Simulation summary

## Ge2CO2, two-dimensional structure, +3% biaxial strain in its plane
PBE+D3 results
computed direct gap Eg,dir: 1.481 eV

## alpha-AlNaO2
DFT (PBE) results
remark: doubtful
minimum optical phonon frequency ω_min at the Γ point (imaginary modes negative): 191.2 cm-1
birefringence (ne − no): -0.067

## cubic SiO2 (Fd-3m, No. 227)
GLLB-SC results
electron effective mass: 0.63 m0
measured: SiO2 (amorphous): electron mass 0.5 m_e (film, tunnelling effective mass, thermally grown thin oxide, Fowler-Nordheim tunnelling)

## monoclinic Al3As2Sb (Cm, No. 8)
DFT (r2SCAN) results
computed direct gap Eg,dir: 1.453 eV

## hexagonal MoWSe4 (P-6m2, No. 187)
rev-vdW-DF2 results
D_calc: 8.008 g/cm3
avg. NN distance rNN: 2.543 Å
length of lattice vector a: 3.303 Å
lattice constant c: 13.07 Å
avg. NN distance at the Se site (3 neighbors): 2.543 Å

## Na2MnF6 (P-3m1)
DFT (r2SCAN) results
largest local spin magnetic moment μ_spin: 2.830 μ_B

## orthorhombic Zr2LaKO6 (Amm2, No. 38)
SevenNet-0 (machine-learned potential) results
V/N: 14.8 Å³/atom

## monoclinic Ti3HfSi4 (Pm, No. 6), -1.2% uniaxial strain along [001]
DFT (PBEsol) results
V/N: 15.0 Å³/atom